{"compound": "monoclinic Zn2Cd4Se3STe2", "space_group": "C2, #5", "method": "PBE0-1/3", "theoretical band gap [eV]": 2.50}